Simulation summary

A (111)-oriented surface of thorium digermanide (ThGe2) in Cmcm, no. 63 was studied in DFT (r2SCAN), where its electron work function equals 3.48 eV.
A (001)-oriented surface of BiThTe in P4/nmm, no. 129 was studied in r²SCAN+rVV10, where its electron work function equals 3.76 eV.
A (01-18)-oriented surface of Y4As3 in R-3m, no. 166 was studied in r²SCAN+rVV10, where its electron work function equals 3.43 eV.
The (110) surface of ZrNb2H6 in Immm was studied in r²SCAN+rVV10, where its electron work function equals 4.20 eV.